compound, space group, method, remark, net moment [μB/atom]
CrO, P42/mmc, PBE+U, -, 0.00
BaNi3P, I4mm, r2SCAN+rVV10, the magnetic order is undecided, 0.10
intermetallic Ir3PbBi2, P6/mmm, DFT-r2SCAN, -, 0.00
LaSiI, P-3m1, optB86b-vdW, -, 0.00
Lu2MgS4, Fd-3m, DFT-r2SCAN, -, 0.00
SrRh2BeSi (strontium rhodium beryllium silicide), I4mm, DFT-r2SCAN, -, 0.00
SrNi4RhSb3, Amm2, DFT-r2SCAN, -, 0.00
BiCdO2F, P21/m, DFT-r2SCAN, -, 0.00
RbAu, Pm-3m, DFT-PBEsol, -, 0.00
KLiSnAs2 (potassium lithium tin arsenide), I-4m2, HSEsol, -, 0.00
Fe(OH)3, R-3, r2SCAN+rVV10, -, 0.00
Na3LaBr6 (sodium lanthanum bromide), P2_1/c, r2SCAN+rVV10, -, 0.00
KPO3, P2_1/c, DFT-r2SCAN, -, 0.00
VBr3 (vanadium bromide), P-1, r2SCAN+U, the magnetic order is undecided, 0.50
intermetallic La2Cu2Tl, Cmmm, DFT-PBE, -, 0.00
Nd2HgO4, C2/m, r2SCAN+rVV10, 4f moments left out, 0.00
NaAg(CN)2, C2/c, DFT-HSE06, -, 0.00
CoCrN2 (cobalt chromium nitride), P-4m2, DFT-r2SCAN, -, 0.21
BaCu2Se2 (barium copper selenide), I4/mmm, optB86b-vdW, -, 0.00
Lu4W3Mo3O24 (lutetium tungsten molybdenum oxide), P1, DFT-r2SCAN, -, 0.00
Cs4Mn3Cl12 (cesium manganese chloride), Im-3m, r2SCAN+U, -, 0.68
Ba4As2O, Cmce, r2SCANh, -, 0.00
Be11C4N2, Amm2, DFT-r2SCAN, -, 0.00
Li2PdSb2 (lithium palladium antimonide), P2_1/c, r2SCAN+rVV10, -, 0.00